Simulation summary

compound; space group; functional; formation enthalpy [eV per atom]
CaTe3; P3121; r2SCAN meta-GGA; -0.9
BaOs2As2; #139; DFT (PBEsol); -0.4